DFT results

orthorhombic TlO4Cl (Pnma), (001) surface, 11.2 Å film by hybrid DFT (HSE06) -> ⟨dNN⟩ 1.699 Å, geometric slab thickness excluding atomic radii 10.39 Å, min. internuclear distance 1.424 Å
UB12 (uranium dodecaboride) (Fm-3m, no. 225), (001) surface plane, thickness t = 11.1 Å by DFT (r2SCAN) -> ⟨dNN⟩ 1.752 Å, geometric slab thickness excluding atomic radii 9.558 Å, min. internuclear distance 1.619 Å
MgHfSb (P4/nmm), (001) surface, 7.3 Å film by DFT (r2SCAN) -> ⟨dNN⟩ 3.037 Å, geometric slab thickness excluding atomic radii 4.536 Å, min. internuclear distance 3.037 Å
Al2FeMn, film with its surfaces parallel to the (110) planes, ~8 Å thick, outermost Al replaced by In by DFT-PBEsol -> ⟨dNN⟩ 2.543 Å, thickness between the outermost atoms 7.606 Å, dNN between a substituted site and the rest of the film 2.663 Å
ordered Ga0.75Al0.25P0.25Sb0.75(11-20) surface (P3m1, no. 156), thickness t = 4.2 Å by hybrid DFT (HSE06) -> ⟨dNN⟩ 2.489 Å, geometric slab thickness excluding atomic radii 2.838 Å, min. internuclear distance 2.299 Å
Sn6Ni4Y(001) surface (I-42m, no. 121), thickness t = 4.6 Å by DFT (r2SCAN) -> ⟨dNN⟩ 2.635 Å, geometric slab thickness excluding atomic radii 4.047 Å, min. internuclear distance 2.571 Å
Rh2FeGe, film with its surfaces parallel to the (100) planes, ~8 Å thick, indexed on the ordered crystal's axes, outermost Fe replaced by Mn by DFT-PBEsol -> ⟨dNN⟩ 2.549 Å, thickness between the outermost atoms 6.158 Å, dNN between a substituted site and the rest of the film 2.691 Å
Cd6SSe5(100) surface (Cmmm, no. 65), thickness t = 8.4 Å by DFT (r2SCAN) -> ⟨dNN⟩ 2.752 Å, geometric slab thickness excluding atomic radii 5.874 Å, min. internuclear distance 2.630 Å